Relaxed structures from a DFT study of interstitial H near the interface of ZrO2/SiO2 on Si(001)

They can include metastable forms and reference structures, such as a clean host or a free molecule. Learned potentials proposed many of the starting structures, and made any amorphous part.

A periodic cell (H9O260Si244Zr66, charge +1), relaxed in HSE06:
579
Lattice="10.8885 10.8885 0 -10.8885 10.8885 0 1.0815 -0.3679 38.1182" pbc="T T T"
O -2.574 8.107 0.232
O -8.037 13.615 0.159
O 2.856 13.621 0.193
O -2.57 18.997 0.21
Si -1.429 9.258 0.302
Si -6.858 14.736 0.304
Si 4.03 14.748 0.337
Si -1.441 20.163 0.283
Si 1.593 1.73 0.43
Si 1.993 7.038 0.412
Si 1.992 17.953 0.399
Si -3.696 6.975 0.533
Si -6.787 9.389 0.455
Si 4.082 9.381 0.453
Si 1.589 12.64 0.482
Si -3.704 17.875 0.514
Si -1.724 3.565 0.628
Si -3.383 12.686 0.601
Si 7.489 12.672 0.562
Si -1.716 14.467 0.659
Si 0.237 8.139 1.583
Si -8.067 10.945 1.642
Si 0.231 19.047 1.569
Si 3.024 5.45 1.745
Si -2.412 10.904 1.741
Si 2.814 10.94 1.652
Si 8.461 10.907 1.729
Si -5.222 13.666 1.682
Si 5.67 13.658 1.681
Si 3.01 16.359 1.747
Si -2.587 5.377 1.822
Si -5.261 8.196 1.781
Si 5.621 8.198 1.774
Si -2.597 16.284 1.82
Si 0.092 2.758 1.865
Si 0.091 13.665 1.912
Si -1.112 6.784 3.024
Si -9.369 9.539 3.021
Si 1.518 9.53 3.03
Si -6.625 12.266 3.001
Si 4.264 12.264 3.004
Si -1.115 17.689 3.016
Si 1.549 4.15 3.088
Si -3.86 9.572 3.077
Si 7.021 9.575 3.072
Si 1.553 15.06 3.11
Si -1.117 1.291 3.204
Si -3.969 4.098 3.18
Si -6.557 6.804 3.155
Si 4.334 6.797 3.151
Si -1.116 12.178 3.225
Si -3.975 14.998 3.18
Si -7.987 8.195 4.41
Si -2.491 8.16 4.396
Si 2.905 8.187 4.412
Si -5.266 10.917 4.409
Si 5.621 10.917 4.412
Si -7.97 13.625 4.4
Si 2.924 13.629 4.405
Si -2.493 19.057 4.394
Si -2.544 2.705 4.459
Si 0.207 5.482 4.464
Si -10.644 10.838 4.513
Si 0.247 10.833 4.525
Si -2.552 13.599 4.461
Si 0.199 16.389 4.469
Si -5.254 5.461 4.555
Si 5.634 5.465 4.562
Si -1.162 4.086 5.796
Si 4.241 4.078 5.826
Si -3.84 6.83 5.825
Si 1.56 6.84 5.803
Si 7.05 6.835 5.826
Si -6.611 9.544 5.784
Si -1.161 9.491 5.822
Si 4.278 9.541 5.785
Si -9.292 12.258 5.808
Si -3.917 12.253 5.804
Si 1.6 12.258 5.811
Si 6.977 12.252 5.804
Si -1.165 14.981 5.795
Si 4.248 14.968 5.829
Si 1.559 17.74 5.806
Si -1.159 20.387 5.817
Si -2.535 10.884 7.135
Si 8.358 10.886 7.137
Si 0.207 2.725 7.156
Si -2.502 5.445 7.186
Si 2.902 5.469 7.159
Si -5.235 8.189 7.158
Si 0.2 8.153 7.19
Si 5.655 8.189 7.161
Si -7.946 10.905 7.183
Si 2.946 10.904 7.184
Si -5.262 13.616 7.164
Si 0.206 13.617 7.152
Si 5.634 13.617 7.166
Si -2.504 16.337 7.188
Si 2.904 16.363 7.156
Si 0.2 19.052 7.191
Si -1.177 1.361 8.501
Si -3.892 4.081 8.524
Si 1.554 4.111 8.514
Si -6.6 6.809 8.514
Si 4.288 6.806 8.512
Si -9.323 9.531 8.525
Si -3.87 9.544 8.523
Si 1.566 9.524 8.52
Si 7.024 9.545 8.523
Si -1.179 12.248 8.493
Si -6.583 12.264 8.549
Si 4.311 12.264 8.547
Si -3.898 14.968 8.518
Si 1.556 15.004 8.508
Si -1.151 6.802 8.561
Si -1.15 17.695 8.558
Si 0.162 10.865 9.846
Si 2.946 2.78 9.863
Si -5.244 5.447 9.886
Si 0.205 5.438 9.912
Si 5.641 5.443 9.884
Si -7.94 8.181 9.884
Si -2.529 8.175 9.9
Si 2.947 8.176 9.882
Si 8.363 8.176 9.901
Si -5.202 10.907 9.894
Si 5.693 10.908 9.893
Si 11.052 10.87 9.856
Si -2.549 13.592 9.873
Si 8.346 13.597 9.883
Si 2.949 13.674 9.855
Si 0.207 16.33 9.905
Si 1.555 1.378 11.103
Si 1.558 12.265 11.084
Si -1.204 4.084 11.229
Si -3.905 6.816 11.247
Si 1.581 6.816 11.244
Si 6.985 6.812 11.238
Si -6.537 9.53 11.229
Si 4.357 9.525 11.219
Si -1.209 14.971 11.209
Si 1.582 17.708 11.241
Si 4.31 4.1 11.294
Si -1.189 9.535 11.284
Si 9.702 9.537 11.289
Si -3.867 12.241 11.309
Si 7.025 12.244 11.312
Si 4.312 14.993 11.292
Si -7.927 10.971 12.43
Si 2.971 10.974 12.408
Si 0.167 13.539 12.441
Si 0.172 2.653 12.469
Si -2.551 5.469 12.604
Si 2.962 5.509 12.632
Si 0.214 8.171 12.599
Si -2.553 16.348 12.589
Si 2.963 16.405 12.629
Si 0.215 19.059 12.602
Si -5.207 8.176 12.668
Si 5.684 8.17 12.658
Si -2.562 10.844 12.721
Si 8.328 10.848 12.724
Si -5.216 13.614 12.68
Si 5.674 13.619 12.679
Si 1.53 4.042 13.746
Si 1.674 9.604 13.744
Si 1.522 14.926 13.713
Si -9.225 9.599 13.772
Si -1.102 12.208 13.939
Si 4.275 12.199 13.943
Si -1.165 17.7 13.949
Si -1.159 6.823 13.967
Si -6.615 12.201 13.954
Si 9.781 12.208 13.959
Si -3.872 15.004 14.041
Si 7.01 15.011 14.047
Si -6.638 6.915 14.084
Si 4.261 6.901 14.075
Si -3.881 9.476 14.187
Si 7.003 9.473 14.174
Si 2.619 2.513 15.104
Si 0.04 5.18 15.099
Si 2.615 13.407 15.072
Si 0.041 16.061 15.078
Si 0.558 0.18 15.193
Si -2.169 2.97 15.214
Si -7.608 8.777 15.244
Si 3.283 8.762 15.211
Si 5.092 10.396 15.244
Si 0.569 11.072 15.161
Si -2.161 13.85 15.206
Si 5.866 5.747 15.349
Si -5.03 5.763 15.348
Si -5.792 10.402 15.254
Si -2.644 7.845 15.519
Si 8.239 7.839 15.491
O 1.559 1.39 15.631
O 1.563 12.282 15.623
O -1.058 4.087 15.697
O -1.048 14.966 15.689
O -3.825 6.763 15.8
O 7.06 6.76 15.803
H 0.811 5.799 16.198
H 0.83 16.686 16.162
O 3.044 14.247 16.398
O 3.042 3.302 16.461
O 0.313 10.227 16.549
O -2.719 13.086 16.541
H 5.362 10.82 16.648
O 8.161 13.1 16.551
O 0.325 21.143 16.601
O 2.488 8.621 16.672
H -5.519 10.83 16.656
O 2.508 19.556 16.721
O 5.169 5.342 16.766
O 5.151 16.277 16.768
O -1.995 8.084 17.026
O -1.974 18.985 16.979
Si 1.29 9.343 17.509
Si 1.299 20.257 17.566
Si 2.587 14.293 17.945
Si 2.582 3.375 18.006
Si -3.003 13.582 18.05
O -4.424 14.355 18.011
O 6.481 14.425 17.998
O -0.842 16.816 18.017
O 1.072 3.999 18.136
O -0.852 5.929 18.084
Si 7.875 13.608 18.056
O 1.074 14.896 18.095
O 0.352 8.249 18.236
Si -5.563 15.487 18.179
Si 5.322 15.531 18.177
Si -1.087 18.403 18.215
O 0.35 19.139 18.246
Si -1.088 7.521 18.259
O -1.654 3.484 18.537
O 2.641 12.797 18.523
O -1.659 14.382 18.515
O -8.254 12.792 18.648
O 3.829 4.189 18.677
Si -0.382 4.501 18.702
O -8.919 10.258 18.743
O 1.981 10.254 18.652
O 3.825 15.089 18.653
Si -0.382 15.396 18.657
O -3.298 12.346 19.025
O 7.517 12.381 19.018
O 5.948 5.525 19.358
O -4.964 5.573 19.364
Si 2.064 11.643 19.463
Si -8.834 11.634 19.59
O -1.796 7.796 19.727
O -1.846 18.628 19.662
O 0.569 12.119 19.902
O 0.555 1.223 20.003
O 6.661 10.099 20.039
O -4.193 10.081 20.058
O -0.171 15.614 20.239
O -0.171 4.711 20.286
Si -3.295 11.421 20.331
Si 7.538 11.448 20.318
O -1.718 11.084 20.597
O 9.114 11.12 20.568
O 2.977 11.476 20.784
Si -4.511 5.193 20.873
O -7.958 11.463 20.937
Si -4.515 16.052 20.875
Si -0.43 11.881 21.123
Si -0.507 1.002 21.171
O -3.063 4.554 21.154
O -3.066 15.411 21.173
Si -1.669 8.001 21.333
Zr 6.005 8.796 21.346
Si -1.65 18.859 21.256
Zr -4.899 8.8 21.36
O -5.602 15.029 21.54
O 5.299 15.033 21.513
O 6.367 6.628 21.581
O -4.537 6.651 21.598
O -0.476 19.815 21.637
O -3.789 12.108 21.701
O 7.053 12.134 21.694
O 3.249 5.735 21.782
O -0.539 8.96 21.83
O 3.289 16.662 21.764
Zr -1.173 4.446 21.892
O 4.168 8.214 21.906
Zr -1.157 15.318 21.851
O -0.863 2.39 21.993
O -6.742 8.249 22.006
O -0.808 13.26 21.951
O 7.886 8.529 22.059
O -3.044 8.556 22.105
O -1.515 17.451 22.118
O -1.556 6.578 22.159
O 2.851 14.058 22.179
O 2.85 3.143 22.277
Si 3.901 4.353 22.309
O 1.602 7.727 22.269
Si 3.908 15.258 22.262
O 1.555 18.543 22.285
O 0.337 11.185 22.383
Si 3.063 7.181 22.463
O 11.015 11.143 22.469
Si 3.035 18.072 22.493
O 5.429 10.257 22.635
O -5.482 10.272 22.659
Zr 3.136 11.943 22.675
Zr -7.754 11.915 22.851
O 0.385 4.786 23.244
O 0.418 15.633 23.204
Zr 0.69 20.099 23.214
Zr 0.781 9.252 23.255
Zr -3.309 6.631 23.423
O -8.31 9.95 23.392
O 2.704 10.034 23.419
Zr -3.284 17.499 23.364
Zr -4.289 11.747 23.589
Zr 6.582 11.756 23.587
O -5.99 12.82 23.659
O 4.809 12.754 23.664
O 1.581 1.794 23.833
O 1.697 12.694 23.845
O 3.879 15.449 23.923
O 3.88 4.566 23.966
O -4.421 5.011 23.961
Zr -0.385 12.434 24.037
O -2.003 15.727 23.988
O -4.389 15.912 23.986
Zr -0.48 1.519 24.09
O -2.036 4.888 24.051
O 3.401 7.186 24.114
O 5.93 7.606 24.136
O -2.42 12.847 24.102
O 8.398 12.91 24.113
O -4.998 7.611 24.169
Zr -6.433 9.2 24.23
Zr 1.886 14.705 24.245
O 3.366 18.082 24.156
Zr 1.843 3.81 24.264
Zr 4.523 9.218 24.259
Zr -0.404 16.894 24.739
Zr -0.451 6.046 24.806
O 0.609 7.866 24.819
O -2.113 18.279 24.838
O 0.579 18.727 24.782
O -2.147 7.462 24.873
O 6.446 10.139 24.897
O -0.137 10.643 24.867
O 10.524 10.586 24.899
O -4.635 10.168 24.983
Zr 5.047 5.951 25.106
Zr -3.332 14.488 25.125
Zr 5.032 16.817 25.113
O -7.168 11.227 25.181
Zr 7.518 14.528 25.166
O 0.104 3.046 25.381
O 4.038 11.059 25.414
O 0.156 13.909 25.367
O 1.378 5.468 25.535
O 1.421 16.376 25.493
O -4.29 12.593 25.601
O 6.551 12.587 25.626
Zr -6.334 13.109 25.805
Zr 4.518 13.11 25.835
O 2.712 2.997 26.004
O 2.713 13.936 26.013
O 3.693 8.661 26.086
O -7.195 8.786 26.132
O -5.242 14.934 26.096
O 5.584 14.908 26.097
Zr 2.145 18.209 26.142
Zr 2.152 7.284 26.154
O -4.159 6.297 26.456
O 6.668 6.409 26.546
O 3.753 5.979 26.635
O -2.186 9.791 26.623
O -1.074 6.016 26.696
O -1.007 16.851 26.656
O 3.768 16.935 26.651
Zr 8.455 7.435 26.843
Zr -3.982 10.665 26.83
Zr 6.738 10.761 26.83
Zr -2.527 7.607 26.882
O 8.441 9.617 26.883
Zr -0.231 10.402 26.935
O 1.407 0.756 27
Zr 10.435 10.366 26.957
Zr -7.875 10.498 27.008
O -2.857 14.665 27.021
O 1.272 20.027 27.012
O -2.904 3.773 27.067
O 1.421 9.118 27.117
O 1.657 11.617 27.099
Zr 3.27 10.363 27.155
O -0.844 12.312 27.234
O 9.856 12.298 27.185
Zr 0.922 2.695 27.274
Zr 1.026 13.549 27.289
O -6.195 11.841 27.457
O 4.667 12.061 27.604
O -4.326 8.882 27.693
O 5.582 9.463 27.764
Zr -4.354 4.994 28.046
Zr -4.356 15.81 28.02
O -0.823 7.96 28.113
O -0.818 18.781 28.128
O 1.872 6.789 28.197
O 1.9 17.756 28.179
O -0.494 3.922 28.328
O -3.607 12.051 28.276
O -0.446 14.79 28.336
O 7.204 12.079 28.36
O 2.258 3.696 28.461
Zr -1.968 13.393 28.518
O 2.271 14.673 28.48
Zr 3.365 5.386 28.616
Zr 8.864 13.384 28.558
O -5.956 14.611 28.623
O -2.75 17.009 28.644
O -2.794 6.218 28.673
O 4.909 14.734 28.708
Zr 3.407 16.389 28.668
Zr -0.866 5.89 28.865
Zr -0.815 16.736 28.902
O 5.163 6.443 28.986
O -5.655 6.498 28.979
O -8.059 9.702 28.997
O 10.607 10.313 29.038
Zr 0.924 8.495 29.149
O 3.137 9.512 29.119
O -0.182 10.304 29.06
Zr 0.892 19.415 29.126
Zr -5.281 12.762 29.34
Zr 5.573 12.903 29.383
O 0.867 1.87 29.538
Zr -5.089 8.414 29.541
Zr 5.401 8.389 29.474
O -3.57 14.348 29.542
O 0.927 12.771 29.573
O 7.301 14.401 29.585
O -5.476 10.558 29.809
O -7.163 12.428 30.041
O 3.671 12.4 30.091
O 0.177 7.015 30.287
O 7.138 8.357 30.332
O 5.496 10.775 30.302
O 0.241 17.846 30.27
Zr 2.315 2.956 30.393
O -1.626 12.748 30.411
O 9.232 12.764 30.442
Zr 2.344 13.915 30.391
O 2.84 5.109 30.506
O -3.488 8.261 30.546
O 2.868 16.052 30.538
Zr -7.296 10.396 30.678
Zr -0.011 11.409 30.751
Zr 10.864 11.376 30.754
O -1.309 4.672 30.929
Zr 3.413 10.436 30.868
O -1.324 15.549 30.926
O 1.165 9.417 31.036
H 6.167 10.607 30.989
O 0.976 20.291 31.037
O -6.432 8.552 31.079
O 4.43 8.648 31.223
O -5.025 13.395 31.414
O 5.819 13.486 31.461
Zr -2.966 14.157 31.555
Zr 7.922 14.195 31.586
O 1.934 0.922 31.775
O 1.071 3.722 31.892
Si 7.64 8.482 31.872
O 1.916 11.796 31.889
O 1.055 14.643 31.866
O 9.142 8.001 32.055
Si -3.152 8.455 32.113
O 3.545 3.439 32.216
Si -0.295 4.546 32.167
Si -0.316 15.441 32.175
O -3.809 15.844 32.243
O -3.794 4.991 32.281
O -1.667 7.944 32.347
Zr 0.319 7.941 32.34
O 7.399 10.042 32.3
O 3.493 14.343 32.257
Zr 0.241 18.833 32.295
O -0.992 10.954 32.449
O 2.409 18.166 32.444
O 2.449 7.255 32.467
O -3.421 9.996 32.499
O 9.842 10.976 32.451
Zr 2.542 5.218 32.643
Si -6.044 13.515 32.684
Si 4.806 13.559 32.731
Zr 2.504 16.143 32.653
O 0.362 5.883 32.782
O 6.581 7.63 32.823
O -3.013 12.627 32.786
O 7.803 12.635 32.783
O 0.306 16.785 32.799
O -4.326 7.632 32.95
O -7.708 9.891 32.866
O 3.151 9.908 33.024
O -6.645 12.046 33.047
Si -2.458 11.157 33.11
Si 8.358 11.156 33.056
O 4.215 12.08 33.117
O 4.752 16.907 33.15
O 4.774 6.028 33.162
Si 6.423 6.01 33.24
Zr -6.826 8.019 33.164
Zr 4.066 8.009 33.249
Si -8.157 11.416 33.161
O -1.109 3.65 33.281
Si -4.494 5.997 33.299
Si 2.709 11.444 33.293
O -1.103 14.542 33.299
O -5.45 14.209 34.032
O 5.403 14.258 34.074
O 0.203 19.646 34.096
O 0.308 8.714 34.152
O 1.912 0.819 34.483
O 2.446 5.236 34.597
O 1.87 11.741 34.59
O 2.425 16.166 34.602
O -3.714 5.866 34.721
O 7.194 5.913 34.667
O 8.135 10.935 34.664
O -2.605 10.998 34.73
Si -0.905 3.44 34.935
Si -0.911 14.384 34.958
O 3.408 18.566 35.011
O 3.394 7.633 35.07
O 0.624 2.907 35.285
O 0.614 13.855 35.33
O -1.635 7.454 35.441
O 8.813 13.337 35.393
O -1.661 18.394 35.432
O 3.489 2.545 35.514
O -1.299 4.887 35.523
O -2.096 13.43 35.454
O -1.284 15.846 35.516
Si 1.958 1.968 35.638
Si -0.146 8.126 35.583
O 3.467 13.476 35.566
Si -5.773 13.689 35.562
Si 5.096 13.721 35.599
Si 2.428 17.409 35.637
Si -0.174 19.072 35.553
Si -2.423 6.061 35.697
Si 2.424 6.451 35.665
Si 7.784 12.12 35.72
O -4.678 12.471 35.696
O 6.183 12.493 35.704
Si 1.932 12.918 35.713
Si -2.432 16.995 35.679
Si -3.065 12.16 35.757
O 0.912 6.958 35.927
O 0.921 17.938 35.886
O -0.083 9.202 36.82
O -5.452 14.681 36.816
O -0.113 20.137 36.803
O 5.434 14.702 36.852
O 1.877 1.259 37.089
O 2.843 5.879 37.121
O 2.833 16.829 37.095
O -3.049 6.015 37.188
O 8.141 11.668 37.219
O 1.845 12.206 37.158
O -3.074 16.933 37.164
O -2.727 11.701 37.254
H -0.163 3.626 37.418
H -5.055 9.592 37.363
H 5.804 9.583 37.355
H -0.156 14.521 37.447
O -6.788 7.891 38.094
O 4.086 7.875 38.095
